Calculated properties

1. Al(CH3)3(a) → Al(CH3)2(a) + CH3(a) on fluorine-precovered ruthenium (0001) at 11.8 F nm⁻², slab cell with a surface area of 1.02 nm²: harmonic transition-state theory on r²SCAN+rVV10//rev-vdW-DF2 (remark: the same calculation in rev-vdW-DF2 missed its lab check on clean surfaces' barriers; any barrier to entering the layer is left out; no saddle, as the path falls straight to the products; may be too fast, as any rise to the separated fragments isn't counted) log10 γ (reaction probability per gas-phase collision with the surface, no blocking by the layer, 300 °C) 0.0
2. H transfer to the surface (SiHCl3* → SiCl3* + H*) on the Si-terminated (112) slab of tetragonal WSi2 with a preadsorbed Cl layer of 8.0 atoms nm⁻², slab cell with a surface area of 1.24 nm²: RPBE//rev-vdW-DF2 (remark: the surface itself rearranges; counts from the reactant's rearranged layer; the top may be too high, as its layer is in a higher form than the reactant's; may include a further rebuilding of the surface; it binds differently on the clean surface) transition-state energy relative to that on the clean surface, both referenced to the gas phase 3.55 eV
3. gaseous Mo(OAc)2, name: bis(acetato)molybdenum: G0W0@ωB97X-D3(BJ)//ωB97X-D3(BJ) (remark: not checked against measurements) ionisation energy of occupied level 7, counted from the highest, degenerate levels grouped 11.8 eV, ionisation energy of occupied level 8, counted from the highest, degenerate levels grouped 12.5 eV, ionisation energy of occupied level 9, counted from the highest, degenerate levels grouped 14.1 eV, ionisation energy of occupied level 10, counted from the highest, degenerate levels grouped 14.6 eV, ionisation energy of occupied level 11, counted from the highest, degenerate levels grouped 16.1 eV, ionisation energy of occupied level 12, counted from the highest, degenerate levels grouped 16.2 eV
4. Hf2Si2O5N2 with an amorphous structure, reaction Hf-O + HCl → Hf-Cl + H-O of one molecule with one Hf-O bond, minimum encountered when sampling such bonds: rev-vdW-DF2 on r²SCAN+rVV10 geometries (remark: the same calculation in r2SCAN+rVV10 missed its lab check on reaction energies; a learned potential made the glass; the search is unsure in glasses with a metal; the attacked bond doesn't fully break) net reaction energy E_rxn (reference: molecule in vacuum and empty glass matrix, negative values favorable) -1.68 eV